At the LAK on r2SCAN geometries level, a Ga atom (bonded to 4 O; 3.52 Å from the defect) at an O vacancy (charge +2; the missing O was bonded to 1 In and 2 Ga; nearest metals Ga at 1.9 Å, Ga at 2.0 Å, In at 2.4 Å, Ga at 3.3 Å and Ga at 3.5 Å) in amorphous InGaZnO4 with a low mass density of 4.75 g cm⁻³ (remark: such values missed their lab check; a learned potential made the glass) shows a NQCC C_Q for Ga-71 of -35.3 MHz.